Relaxed structures from a DFT study of Si on Se's site in free-standing monolayer 1T-SnSe2

They can include metastable forms and reference structures, such as a clean host or a free molecule. Learned potentials proposed many of the starting structures, and made any amorphous part.

A slab (Se71SiSn36, charge +2), relaxed in rev-vdW-DF2:
108
Lattice="23.0873 0 0 -11.5437 19.9942 0 0 0 19" pbc="T T F"
Se 20.722 1.284 7.116
Se 11.534 17.253 7.065
Se 7.527 17.682 7.477
Se 9.559 14.21 7.625
Se 17.085 1.146 7.674
Se 13.56 14.261 7.677
Se 11.548 10.999 7.837
Se 5.692 14.361 7.84
Se 3.701 17.758 7.844
Sn 10.998 19.631 7.803
Se 15.374 4.445 7.889
Se 19.335 4.45 7.859
Se 13.473 7.724 7.939
Se 7.648 11.016 7.945
Se 15.453 11.048 7.93
Se 13.323 1.102 7.963
Se 1.442 1.232 7.961
Se 11.494 4.414 8.045
Se 9.592 7.715 8.034
Se 17.373 7.737 7.966
Se -3.834 11.133 8.048
Se 1.856 14.425 8.02
Se -1.869 7.79 8.072
Se 0.009 11.101 8.101
Se 3.823 11.068 8.076
Se -5.776 14.531 8.068
Se -1.967 14.481 8.109
Se -0.125 17.784 8.09
Se 9.461 1.104 8.216
Se 0.279 4.535 8.174
Se 2.005 7.748 8.24
Se 5.748 7.719 8.197
Se 7.625 4.398 8.283
Se -3.968 17.87 8.279
Se -7.82 18.164 8.412
Se 3.849 4.381 8.535
Se 5.524 1.102 8.6
Sn 9.521 16.551 8.919
Sn 7.57 19.989 8.99
Sn 13.51 16.413 9.14
Sn 11.538 13.262 9.299
Sn 5.703 16.638 9.315
Sn -1.799 3.271 9.361
Sn 17.347 3.318 9.386
Sn 7.666 13.304 9.42
Sn 3.793 19.984 9.438
Sn 15.422 6.635 9.533
Sn 9.636 9.993 9.54
Sn 13.489 9.952 9.497
Sn 15.443 13.235 9.534
Sn 13.494 3.319 9.561
Sn -3.8 6.613 9.587
Sn 11.574 6.655 9.606
Sn -5.738 9.936 9.592
Sn 3.821 13.33 9.588
Sn 1.88 16.657 9.59
Sn 11.514 0.002 9.693
Sn -1.931 10.001 9.679
Sn 1.916 10.022 9.747
Sn 5.787 10.03 9.682
Sn -3.858 13.324 9.682
Sn -0.023 13.334 9.684
Sn 9.668 3.344 9.777
Sn -0.02 6.678 9.757
Sn 7.743 6.713 9.776
Sn -5.832 16.661 9.816
Sn -1.964 16.659 9.771
Sn 3.904 6.782 9.946
Sn 7.69 0.021 9.978
Si 0.55 1.572 10.116
Sn 5.879 3.446 10.123
Se 9.916 19.051 10.151
Sn 2.148 3.61 10.385
Sn 3.966 0.135 10.535
Se 11.503 15.769 10.678
Se 19.33 2.029 10.803
Se 7.809 15.669 10.821
Se 5.908 18.874 10.84
Se 9.674 12.334 11.022
Se 13.406 12.257 11.024
Se 15.494 2.183 11.058
Se 17.35 5.458 11.101
Se 11.579 8.924 11.147
Se 15.386 8.865 11.146
Se -7.899 15.501 11.117
Se 3.909 15.594 11.102
Se -1.924 5.354 11.19
Se 13.525 5.535 11.167
Se -3.851 8.818 11.23
Se -5.807 12.173 11.216
Se 5.835 12.328 11.171
Se 1.994 18.881 11.177
Se 11.648 2.221 11.28
Se 9.704 5.602 11.322
Se -0.037 8.901 11.333
Se 7.782 9.009 11.27
Se -1.943 12.217 11.288
Se 1.933 12.273 11.282
Se 0.016 15.557 11.287
Se -10.065 19.789 11.343
Se 3.898 9.049 11.407
Se -3.898 15.51 11.354
Se -1.872 18.863 11.417
Se 7.852 2.255 11.548
Se 5.884 5.758 11.55
Se 1.921 5.834 11.662
Se -5.714 18.739 11.711
Se 4.135 2.44 11.935

A slab (Se71SiSn36, charge +1, net moment 1 μB), relaxed in rev-vdW-DF2:
108
Lattice="23.0873 0 0 -11.5437 19.9942 0 0 0 19" pbc="T T F"
Se 20.69 1.298 7.127
Se 11.548 17.242 7.117
Se 7.542 17.694 7.519
Se 17.073 1.151 7.709
Se 9.557 14.21 7.695
Se 13.554 14.3 7.781
Sn 10.954 19.62 7.789
Se 1.426 1.192 7.942
Se 15.376 4.461 7.928
Se 19.305 4.472 7.881
Se 11.562 11.024 7.906
Se 5.702 14.349 7.884
Se 3.709 17.76 7.881
Se 13.335 1.101 7.99
Se 13.472 7.741 7.995
Se 17.365 7.748 8.012
Se 7.65 11.023 7.993
Se 15.436 11.076 7.995
Se 1.861 14.418 8.048
Se 11.5 4.431 8.074
Se 9.602 7.726 8.076
Se -1.877 7.785 8.095
Se -3.833 11.129 8.086
Se 0.001 11.1 8.124
Se 3.833 11.07 8.103
Se -5.78 14.513 8.106
Se -1.963 14.466 8.13
Se -0.103 17.783 8.105
Se 9.481 1.108 8.217
Se 0.288 4.522 8.179
Se 1.997 7.74 8.249
Se 5.749 7.719 8.214
Se 7.651 4.416 8.279
Se -3.956 17.86 8.277
Se -7.736 18.13 8.367
Se 5.574 1.116 8.549
Se 3.845 4.381 8.509
Sn 9.525 16.549 8.999
Sn 7.554 19.991 9.025
Sn 13.482 16.492 9.241
Sn -1.815 3.265 9.357
Sn 17.34 3.324 9.421
Sn 11.541 13.282 9.383
Sn 5.714 16.638 9.362
Sn 7.669 13.304 9.476
Sn 3.793 19.985 9.475
Sn 13.492 3.324 9.595
Sn -3.808 6.618 9.619
Sn 15.419 6.643 9.582
Sn 9.638 9.999 9.596
Sn 13.486 9.966 9.566
Sn 17.337 9.951 9.641
Sn 3.826 13.328 9.62
Sn 15.423 13.265 9.6
Sn 1.887 16.655 9.616
Sn 11.52 0.002 9.707
Sn 11.574 6.662 9.65
Sn -1.931 9.994 9.706
Sn 5.787 10.021 9.713
Sn -3.858 13.323 9.713
Sn -0.02 13.329 9.706
Sn 9.667 3.347 9.787
Sn -0.02 6.663 9.766
Sn 7.742 6.707 9.795
Sn 1.917 10.013 9.763
Sn -5.824 16.657 9.825
Sn -1.958 16.659 9.779
Sn 3.899 6.759 9.944
Sn 7.701 0.02 9.959
Si 0.529 1.507 10.106
Sn 5.875 3.424 10.093
Se 9.922 19.087 10.173
Sn 2.13 3.569 10.34
Sn 3.974 0.102 10.437
Se 19.312 2.033 10.83
Se 11.455 15.727 10.783
Se 7.795 15.658 10.888
Se 5.897 18.891 10.885
Se 15.492 2.184 11.092
Se 17.35 5.46 11.141
Se 9.665 12.332 11.085
Se 13.41 12.261 11.104
Se 3.896 15.588 11.138
Se -1.927 5.357 11.201
Se 13.519 5.542 11.21
Se 11.578 8.913 11.206
Se 15.382 8.861 11.204
Se 5.828 12.315 11.211
Se -7.886 15.538 11.177
Se 1.99 18.883 11.202
Se 11.635 2.219 11.3
Se 9.7 5.595 11.347
Se -3.846 8.818 11.264
Se -0.037 8.885 11.348
Se 7.762 8.99 11.308
Se -5.807 12.195 11.264
Se -1.936 12.214 11.313
Se 1.932 12.265 11.303
Se 0.02 15.552 11.303
Se -10.05 19.695 11.273
Se 3.895 9.017 11.421
Se -3.895 15.511 11.372
Se -1.872 18.872 11.42
Se 7.853 2.243 11.538
Se 5.875 5.726 11.544
Se 1.921 5.789 11.647
Se -5.702 18.76 11.68
Se 4.113 2.4 11.883

A slab (Se71SiSn36), relaxed in r2SCAN+rVV10:
108
Lattice="22.8928 0 0 -11.4464 19.8258 0 0 0 19" pbc="T T F"
Se 2.035 0.485 7.437
Se 21.158 1.189 7.809
Se 3.748 4.434 7.821
Se -0.106 4.851 7.766
Se 5.747 1.042 7.89
Se 7.592 4.405 7.943
Se 9.559 1.091 7.988
Se 13.394 1.111 8.04
Se 11.436 4.41 8.023
Se 5.688 7.739 7.992
Se 9.513 7.712 8.041
Se 1.874 7.85 8.023
Se -3.809 17.577 8.048
Se 17.257 1.141 8.089
Se 15.286 4.429 8.083
Se 13.339 7.713 8.09
Se 17.143 7.734 8.118
Se -2.02 7.889 8.073
Se 7.615 11.025 8.107
Se 11.43 11.007 8.139
Se 15.244 11.008 8.134
Se -3.844 11.08 8.128
Se -0.028 11.093 8.101
Se 3.83 11.093 8.09
Se -5.725 14.292 8.143
Se -1.91 14.335 8.115
Se 1.932 14.359 8.104
Se 5.771 14.375 8.15
Se -7.628 17.44 8.125
Se 0.03 17.631 8.061
Se 3.87 17.651 8.097
Se 19.122 4.463 8.173
Se 9.55 14.299 8.211
Se 13.334 14.261 8.193
Se 7.769 17.663 8.233
Se 11.448 17.59 8.425
Si 0.373 1.393 8.645
Sn 1.712 3.569 9.236
Sn 5.63 3.267 9.44
Sn -7.614 19.775 9.43
Sn 3.751 6.638 9.513
Sn -3.809 19.819 9.544
Sn 11.464 0.02 9.605
Sn 15.301 0.041 9.641
Sn 9.494 3.296 9.552
Sn 13.345 3.315 9.617
Sn 7.575 6.581 9.556
Sn 11.411 6.592 9.624
Sn -0.097 6.761 9.566
Sn 5.691 9.906 9.644
Sn -1.888 16.546 9.649
Sn 19.136 0.09 9.727
Sn 17.196 3.347 9.686
Sn 15.244 6.611 9.683
Sn -3.844 6.684 9.709
Sn 9.507 9.874 9.674
Sn 13.332 9.879 9.704
Sn 17.154 9.929 9.709
Sn -1.942 9.993 9.7
Sn 1.901 9.986 9.652
Sn -3.818 13.235 9.719
Sn 7.615 13.182 9.735
Sn 15.28 13.164 9.738
Sn 0.009 13.264 9.684
Sn 3.828 13.265 9.693
Sn -5.687 16.494 9.701
Sn 1.934 16.563 9.663
Sn 5.75 16.573 9.726
Sn -1.828 3.488 9.767
Sn 11.437 13.149 9.784
Sn 13.413 16.364 9.833
Sn 9.532 16.408 9.873
Sn 11.537 19.379 10.369
Se 3.585 2.158 10.86
Se 7.532 2.217 11.079
Se 1.807 5.442 11.065
Se 5.607 5.446 11.06
Se 9.463 5.475 11.15
Se -5.731 18.786 11.138
Se 11.396 2.217 11.164
Se 15.249 2.235 11.212
Se 13.304 5.499 11.217
Se 7.572 8.747 11.198
Se 3.789 8.765 11.192
Se 11.401 8.761 11.245
Se 0.01 8.874 11.226
Se 0.02 15.472 11.245
Se -1.911 18.77 11.178
Se 1.927 18.773 11.211
Se 19.028 2.215 11.302
Se 17.145 5.536 11.277
Se -1.917 5.783 11.306
Se 15.23 8.798 11.276
Se -3.856 8.876 11.289
Se 9.501 12.046 11.31
Se -5.717 12.113 11.313
Se 5.694 12.089 11.273
Se 13.356 12.054 11.318
Se -1.895 12.168 11.29
Se 1.921 12.164 11.259
Se -7.567 15.327 11.349
Se -3.786 15.452 11.277
Se 3.824 15.462 11.271
Se 5.762 18.785 11.262
Se 11.467 15.319 11.428
Se 7.599 15.375 11.364
Se -9.215 18.566 11.457
Se 9.409 18.683 11.563

A slab (Se71SiSn36), relaxed in rev-vdW-DF2:
108
Lattice="23.0873 0 0 -11.5437 19.9942 0 0 0 19" pbc="T T F"
Se 2.069 0.867 7.447
Se 4.159 4.715 7.682
Se 20.814 0.963 7.908
Se 5.8 1.128 7.948
Se 7.803 4.477 8.03
Se -7.669 17.639 7.951
Se 9.622 1.123 8.113
Se 5.795 7.843 8.102
Se 9.659 7.794 8.118
Se 3.865 11.148 8.135
Se 7.719 11.115 8.133
Se 11.576 11.084 8.132
Se -5.748 14.391 8.096
Se -1.934 14.432 8.138
Se 1.904 14.446 8.141
Se 5.752 14.42 8.122
Se 9.634 14.428 8.114
Se 13.463 14.398 8.085
Se -3.854 17.74 8.066
Se 7.612 17.668 8.09
Se -0.028 17.777 8.135
Se 3.796 17.753 8.139
Se 11.508 17.758 8.069
Se 13.41 1.113 8.175
Se 17.21 1.068 8.181
Se 11.564 4.437 8.154
Se 15.382 4.418 8.203
Se 19.195 4.404 8.231
Se 13.522 7.749 8.17
Se 17.393 7.721 8.228
Se 1.891 7.889 8.174
Se -3.819 11.059 8.182
Se -0.002 11.122 8.191
Se 15.433 11.055 8.155
Se -1.794 7.731 8.306
Sn 2.348 3.136 8.535
Se 0.119 4.437 8.501
Sn -7.729 19.919 9.409
Sn 5.833 3.362 9.503
Sn 23.028 0.028 9.608
Sn 13.452 16.642 9.628
Sn -3.872 19.988 9.649
Sn 20.83 2.895 9.68
Sn 9.613 3.337 9.725
Sn 7.726 6.692 9.678
Sn 3.862 6.751 9.689
Sn 5.805 10.046 9.746
Sn 9.649 10.004 9.736
Sn -3.86 13.337 9.74
Sn 7.713 13.337 9.732
Sn 11.556 13.322 9.721
Sn 15.401 13.302 9.711
Sn 3.857 13.361 9.737
Sn -5.791 16.649 9.654
Sn 5.727 16.613 9.732
Sn -1.954 16.667 9.715
Sn 1.894 16.661 9.737
Sn 9.606 16.654 9.704
Sn 7.577 19.832 9.706
Sn -0.043 19.986 9.749
Sn 13.421 3.319 9.794
Sn 17.208 3.267 9.828
Sn -3.793 6.597 9.842
Sn 15.417 6.636 9.809
Sn 11.563 6.663 9.751
Sn -5.741 9.959 9.796
Sn 13.491 9.982 9.75
Sn -1.919 10.051 9.825
Sn 1.989 10.116 9.78
Sn -0.009 13.361 9.757
Sn 3.777 19.96 9.777
Sn 0.151 6.991 10.022
Se 3.462 2.405 10.773
Si -0.083 3.907 10.943
Se 7.573 2.251 11.241
Se 5.769 5.501 11.185
Se -9.454 18.846 11.172
Se -5.869 18.966 11.169
Se 9.6 5.554 11.318
Se 3.911 8.935 11.344
Se 7.713 8.873 11.32
Se 11.558 8.881 11.344
Se 5.785 12.246 11.345
Se 9.643 12.208 11.332
Se 13.477 12.206 11.329
Se -7.709 15.549 11.255
Se 7.71 15.538 11.32
Se -3.898 15.592 11.309
Se -0.036 15.577 11.344
Se 11.56 15.565 11.287
Se 9.513 18.836 11.305
Se -1.985 18.889 11.313
Se 19.008 2.022 11.431
Se 11.458 2.211 11.368
Se 15.287 2.2 11.417
Se 17.322 5.493 11.423
Se 13.454 5.55 11.386
Se 2.021 5.655 11.364
Se -3.789 8.858 11.424
Se 15.408 8.869 11.383
Se -5.755 12.2 11.35
Se -1.952 12.286 11.38
Se 1.957 12.294 11.37
Se 3.819 15.544 11.351
Se 5.706 18.797 11.353
Se 1.855 18.866 11.365
Se 0.057 9.151 11.508
Se -1.684 5.626 11.553

A slab (Se71SiSn36, charge -1, net moment 1 μB), relaxed in rev-vdW-DF2:
108
Lattice="23.0873 0 0 -11.5437 19.9942 0 0 0 19" pbc="T T F"
Se 2.025 1.053 7.845
Se 21.066 1.055 7.844
Se 0 4.558 7.846
Se 5.802 1.109 7.946
Se 9.626 1.107 7.944
Se 13.461 1.107 7.941
Se 17.287 1.109 7.942
Se 11.543 4.441 7.946
Se -1.936 7.802 7.945
Se 1.937 7.802 7.945
Se 9.616 7.773 7.947
Se 13.471 7.774 7.947
Se -3.848 11.116 7.944
Se 0 11.116 7.936
Se 3.847 11.115 7.942
Se 7.694 11.108 7.944
Se 11.544 11.111 7.946
Se 15.394 11.109 7.946
Se -5.765 14.437 7.944
Se -1.924 14.441 7.938
Se 1.923 14.44 7.936
Se 5.765 14.436 7.939
Se 9.627 14.442 7.949
Se -7.678 17.748 7.945
Se 7.68 17.749 7.94
Se -3.841 17.769 7.937
Se -0.001 17.772 7.937
Se 3.841 17.769 7.933
Se 3.847 4.443 7.965
Se 7.689 4.447 7.954
Se 15.396 4.448 7.951
Se 19.239 4.444 7.962
Se 5.772 7.768 7.952
Se 17.315 7.769 7.952
Se 13.462 14.443 7.951
Se 11.545 17.773 7.96
Sn 3.836 0.007 9.531
Sn 11.544 0 9.539
Sn 19.252 0.007 9.527
Sn 1.943 3.342 9.478
Sn 9.622 3.327 9.546
Sn 13.466 3.327 9.544
Sn 21.144 3.344 9.477
Sn 0 6.651 9.531
Sn 11.544 6.666 9.545
Sn -5.768 10.002 9.546
Sn -1.921 9.998 9.545
Sn 1.921 9.998 9.544
Sn 5.768 10.002 9.544
Sn 9.62 9.997 9.544
Sn 13.467 9.997 9.545
Sn -7.69 13.33 9.545
Sn -3.848 13.329 9.541
Sn 0 13.328 9.533
Sn 3.848 13.329 9.537
Sn 7.69 13.331 9.541
Sn -5.77 16.664 9.546
Sn -1.926 16.663 9.533
Sn 1.926 16.663 9.531
Sn 5.771 16.664 9.54
Sn -3.849 19.992 9.546
Sn 3.849 19.992 9.541
Sn 11.545 19.972 9.476
Sn 5.779 3.313 9.571
Sn 17.307 3.313 9.567
Sn -3.835 6.682 9.569
Sn 3.834 6.681 9.57
Sn 7.69 6.661 9.554
Sn 15.398 6.662 9.553
Sn 11.544 13.336 9.551
Sn -9.599 16.665 9.568
Sn 9.599 16.665 9.565
Si -0.001 2.221 10.887
Se 11.544 2.217 11.145
Se 15.362 2.232 11.15
Se 9.625 5.555 11.143
Se 13.462 5.555 11.142
Se 17.315 5.554 11.15
Se 0 8.892 11.134
Se 7.699 8.891 11.142
Se 11.543 8.887 11.143
Se 15.387 8.891 11.143
Se -5.769 12.221 11.146
Se -1.924 12.226 11.139
Se 1.925 12.226 11.137
Se 5.769 12.221 11.143
Se 9.617 12.214 11.14
Se 13.469 12.214 11.142
Se -3.842 15.547 11.139
Se 3.843 15.548 11.135
Se 7.691 15.52 11.148
Se 0.001 15.551 11.131
Se 11.543 15.55 11.148
Se -5.767 18.88 11.135
Se -1.917 18.88 11.139
Se 1.919 18.88 11.136
Se 5.768 18.881 11.129
Se 3.913 2.189 11.156
Se 7.726 2.233 11.154
Se 19.174 2.189 11.152
Se -1.929 5.626 11.154
Se 1.928 5.626 11.155
Se 5.772 5.555 11.152
Se -3.872 8.906 11.153
Se 3.872 8.907 11.152
Se -7.691 15.52 11.152
Se -9.56 18.843 11.154
Se 9.559 18.843 11.151

A slab (Se71SiSn36, charge -2), relaxed in rev-vdW-DF2:
108
Lattice="23.0873 0 0 -11.5437 19.9942 0 0 0 19" pbc="T T F"
Se 2.055 1.035 7.782
Se 21.032 1.035 7.781
Se 0 4.595 7.783
Se 5.809 1.112 7.986
Se 9.628 1.108 8.006
Se 13.459 1.108 8.005
Se 17.278 1.111 7.985
Se 3.814 4.424 8.032
Se 7.676 4.447 8.026
Se 11.544 4.439 8.022
Se 15.411 4.447 8.025
Se 19.273 4.423 8.031
Se -1.943 7.807 7.986
Se 1.944 7.807 7.987
Se 5.766 7.756 8.027
Se 9.612 7.771 8.024
Se 13.475 7.77 8.023
Se 17.321 7.756 8.024
Se -3.85 11.115 8.004
Se 0.001 11.12 7.986
Se 3.85 11.116 8.007
Se 7.692 11.109 8.022
Se 11.543 11.116 8.023
Se 15.395 11.109 8.02
Se -5.766 14.434 8.004
Se -1.924 14.44 7.993
Se 1.925 14.439 7.994
Se 5.766 14.434 8.006
Se 9.632 14.455 8.025
Se 13.454 14.455 8.024
Se -7.678 17.74 7.985
Se 7.678 17.739 7.986
Se -3.837 17.766 7.985
Se 0 17.773 7.994
Se 3.837 17.766 7.985
Se 11.543 17.811 8.03
Sn 0 0.107 9.449
Sn 3.817 0.018 9.546
Sn 19.271 0.018 9.545
Sn -1.83 3.278 9.45
Sn 1.83 3.278 9.451
Sn 0 6.628 9.547
Sn 7.684 -0.001 9.597
Sn 11.544 0.001 9.599
Sn 15.404 -0.001 9.597
Sn 5.739 3.301 9.636
Sn 9.611 3.325 9.614
Sn 13.477 3.324 9.614
Sn 17.349 3.301 9.634
Sn -3.805 6.651 9.633
Sn 3.805 6.651 9.637
Sn 7.676 6.653 9.627
Sn 11.544 6.664 9.617
Sn 15.412 6.653 9.625
Sn -5.761 9.993 9.612
Sn -1.917 9.987 9.598
Sn 1.917 9.987 9.599
Sn 5.761 9.993 9.615
Sn 9.619 9.997 9.617
Sn 13.468 9.997 9.616
Sn -7.694 13.341 9.612
Sn -3.849 13.328 9.598
Sn 0 13.323 9.585
Sn 3.849 13.328 9.601
Sn 7.694 13.341 9.614
Sn 11.543 13.352 9.625
Sn -9.61 16.705 9.634
Sn -5.777 16.672 9.597
Sn -1.929 16.664 9.585
Sn 1.929 16.665 9.585
Sn 5.777 16.672 9.598
Sn 9.61 16.705 9.635
Si -0.001 2.221 11.149
Se 3.892 2.155 11.199
Se 7.711 2.235 11.21
Se 11.544 2.213 11.21
Se 15.377 2.235 11.21
Se 19.196 2.155 11.198
Se 5.759 5.546 11.219
Se 17.329 5.546 11.217
Se -1.89 5.624 11.198
Se 1.889 5.625 11.2
Se 9.624 5.554 11.213
Se 13.464 5.554 11.213
Se -3.868 8.892 11.209
Se -0.001 8.878 11.172
Se 3.868 8.892 11.212
Se 7.698 8.889 11.214
Se 11.544 8.886 11.216
Se 15.39 8.889 11.212
Se -5.765 12.223 11.208
Se -1.926 12.225 11.191
Se 1.925 12.225 11.192
Se 5.765 12.223 11.211
Se 9.619 12.215 11.213
Se 13.469 12.215 11.211
Se -7.7 15.53 11.209
Se -3.843 15.546 11.19
Se 3.843 15.547 11.192
Se 7.701 15.531 11.21
Se 0 15.551 11.182
Se 11.544 15.565 11.217
Se -9.542 18.879 11.198
Se -5.779 18.887 11.17
Se -1.918 18.881 11.191
Se 1.918 18.881 11.191
Se 5.779 18.887 11.17
Se 9.542 18.879 11.197
